DFT results

Compound & Symmetry & Case & Functional & Conduction band minimum below the vacuum level [eV] \\
\hline
GaAgCs$_2$Cl$_6$(110) & Fm$\bar{3}$m, cubic & slab thickness = 7.2 Å & HSE06 & 3.86 \\
AlPS$_4$ & C2/m, monoclinic & freestanding sheet, thickness of 3 layers & rVV10 & 4.45 \\